Calculated properties

Within DFT-r2SCAN, Mo4CoNi3Ge4 in Pm is found to have an average distance from Co to its 4 nearest neighbors of 2.331 angstrom and an average distance from Ni to its 4 nearest neighbors of 2.322 angstrom.